{"compound": "titanium-doped wurtzite Al0.75Sc0.25N (18.8% of the cation sites) with 6.25% compensating cation vacancies", "system": "zero stress, one Al24Sc12Ti9N48 special quasirandom structure (SQS)", "method": "r2SCAN+rVV10", "average Bader charge of Al [e]": 2.50, "average Bader charge of Ti [e]": 2.04, "average Bader charge of Sc [e]": 1.90, "average Bader charge of N [e]": -2.11}
{"compound": "α-Si3N4", "system": "Zr on the Si site (Zr_Si), substitutional on Wyckoff letter c (multiplicity 6), nitrogen coordination number 4, mean neighbour distance 1.74 Å", "method": "r2SCAN with HSE06 band edges", "remark": "such peaks were too low in GaN", "photoluminescence peak energy for radiative recombination of a valence-band hole with the defect in charge state -1 [eV]": 3.98}
{"compound": "underdense amorphous InGaZnO4 of density 4.75 g/cm³", "system": "O atom (bonded to 2 Ga and 1 Zn; 2.78 Å from the defect) at interstitial H (charge +1; as a hydroxyl; nearest metals Zn at 2.4 Å, Ga at 2.5 Å, Ga at 2.6 Å, In at 2.8 Å and In at 3.0 Å)", "method": "r2SCAN meta-GGA", "remark": "such values missed their lab check; a learned potential made the glass; includes a lasting rearrangement of the glass", "¹⁷O quadrupolar coupling constant C_Q [MHz]": 5.26, "EFG asymmetry parameter η": 0.54}
{"compound": "aluminum–germanium co-doped tetragonal ZrO2 (P42/nmc), on 6.25% and 3.12% of cation sites respectively, with 1.56% of O sites vacant as compensation", "system": "zero stress, one Zr29Al2GeO63 special quasirandom structure (SQS)", "method": "DFT (PBEsol)", "remark": "not checked against measurements", "minimum pseudocubic lattice parameter [Å]": 5.062, "pseudocubic lattice parameter bpc, with apc ≤ bpc ≤ cpc [Å]": 5.068, "largest pseudocubic lattice parameter [Å]": 5.163}
{"compound": "iodine–osmium neutral-atom pair in isolation", "system": "Φ = V/VC, with VC the bare-nucleus Coulomb repulsion, lowest electronic state found", "method": "scalar-relativistic r2SCAN", "remark": "not checked against measurements", "Coulomb screening function at an internuclear distance of 0.9 Å": 0.00783, "Coulomb screening function at an internuclear distance of 1 Å": 0.00553, "Coulomb screening function at an internuclear distance of 1.1 Å": 0.00392}
{"compound": "an isolated pair of neutral He and F atoms", "system": "lowest electronic state found, relative to the separate atoms", "method": "scalar-relativistic PBE0", "remark": "not checked against measurements", "interaction energy at a separation of 1.2 Å [eV]": 2.145, "interaction energy at a separation of 1.3 Å [eV]": 1.390, "interaction energy at a separation of 1.4 Å [eV]": 0.897, "interaction energy at a separation of 1.5 Å [eV]": 0.576, "interaction energy at a separation of 1.6 Å [eV]": 0.367, "interaction energy at a separation of 1.8 Å [eV]": 0.143}
{"compound": "180° wall between polar domains on the (11-20) plane of wurtzite CuBr", "system": "armchair polarity inversion boundary", "method": "HSE06 on r2SCAN+rVV10 geometries", "remark": "not checked against measurements; a lower form on the path isn't counted", "domain wall energy per unit area [mJ/m²]": 146.4, "DW migration barrier (whole wall, one step) [mJ/m²]": 41.5}
{"compound": "gas-phase reaction Sn(allyl)Me3 → SnMe3 + allyl", "method": "ωB97M-V//PBE0-D3(BJ)", "remark": "not checked against measurements", "bond dissociation enthalpy at 298 K [kJ/mol]": 228.4, "Gibbs free energy of reaction at 298 K and 1 bar [kJ/mol]": 180, "Gibbs free energy of reaction at 500 K and 1 bar [kJ/mol]": 146, "Gibbs free energy of reaction at 700 K and 1 bar [kJ/mol]": 111}
{"compound": "anatase TiO2", "space_group": "I41/amd", "system": "Ni on Ti's site, in its lowest form at each charge", "method": "DD-r2SCAN", "remark": "the supercell may bias an open shell's anisotropy; not checked against measurements", "lowest diagonal component of the elastic dipole tensor in its principal axes, for charge state -2 and a Fermi level at the valence band edge (positive if it swells the crystal) [eV]": -0.3, "middle principal elastic dipole moment at charge -2, Fermi level at VBM (sign convention: positive expands the crystal) [eV]": 8.4, "P1 in the -2 charge state for EF = Ev (elastic dipole principal values ordered P1 ≥ P2 ≥ P3, positive for dilatation of the crystal) [eV]": 8.4}
{"compound": "wurtzite-structure Al0.75Sc0.25N with 8.33% of its cation sites occupied by B", "system": "(0001) film, equibiaxial strain -3%, one SQS realization, cell contents Al32Sc12B4N48", "method": "r2SCAN+rVV10", "average Born effective charge of Al perpendicular to the c axis [e]": 2.60, "mean Z*zz of Al (z ∥ c) [e]": 2.74, "average Born effective charge of B perpendicular to the c axis [e]": 2.21, "mean Z*zz of B (z ∥ c) [e]": 2.71, "average Born effective charge of Sc perpendicular to the c axis [e]": 3.11, "mean Z*zz of Sc (z ∥ c) [e]": 3.18}
{"compound": "slab model of the orthorhombic Pca21 HfO2 (011) surface (free-standing, 4 cation layers)", "system": "polar axis along c, 1×2 cell, 1 O²⁻ moved from the negative to the positive face per 74 Å² cell, face polarity as cut", "method": "r2SCAN+rVV10", "remark": "not checked against measurements; the film left that phase as it relaxed, and what it became depends on the search", "slab energy in excess of the bulk crystal divided by the total area of both surfaces [J/m^2]": 1.841, "energy above the bulk monoclinic (P21/c) polymorph [meV per cation]": 1111.9, "reaction energy ΔEr for placing charges on the bare slab's two surfaces (per pair, exothermic if negative) [eV]": -2.632, "vacuum level of the positively polarized surface relative to the negatively polarized surface [eV]": 0.80}
{"compound": "the aqueous cleavage of the Si-O bond of SiF3-OSi(NH2)3 (a cluster model of silicon oxynitride) by water (helped by H3PO4)", "system": "3 further explicit waters, etchant at 1 mol/L, associative path", "method": "LC-ωPBE-D3(BJ)/SMD//B3LYP-D4", "remark": "this method missed its lab check; the change with temperature is unreliable", "log10 of the pseudo-first-order Eyring rate constant per bond in s⁻¹ at 80 °C and 1 mol/L etchant": 7.3, "log10 of the pseudo-first-order Eyring rate constant per bond in s⁻¹ at 160 °C and 1 mol/L etchant": 8.3}